{"formula": "hexagonal InAlO3", "sg": "P63/mmc", "case": "at a temperature of 600 K", "xc": "DFT-r2SCAN", "lattice thermal conductivity (a) [W/(m K)]": 13, "lattice thermal conductivity (b) [W/(m K)]": 13, "lattice thermal conductivity (c) [W/(m K)]": 12}
{"formula": "cubic Ca6MnO8", "sg": "Fm-3m", "xc": "r2SCAN+U", "isochoric specific heat at 298 K [J/(g K)]": 0.713}